Calculated properties

near-interface V_Si for SiO₂ on polar-face 4H-SiC (model 4), in 4H-SiC, 1.3 Å from C-face SiO₂/4H-SiC(000-1) interface 2, site coordinated by 4 C by r²SCAN (remark: one site in one model; the defect moves or rebonds away from this site; includes a wider rearrangement of the stack; not converged with the cell's size; the same calculation in HSE06 missed its lab check) → transition level above valence band of 4H-SiC (+2/+1) 0.82 eV, transition level above valence band of 4H-SiC (+1/-1) 2.08 eV
V_O with extra H near the Al₂O₃-on-4H-SiC(0001) interface, 0.8 Å into a-Al₂O₃ from interface 1, Al₂O₃/4H-SiC(0001) (Si face) by HISS (remark: one site in one model; a metastable level in HSE06; includes a wider rearrangement of the stack; the same calculation in HSE06 missed its lab check) → transition level above valence band of 4H-SiC (0/-1) 2.44 eV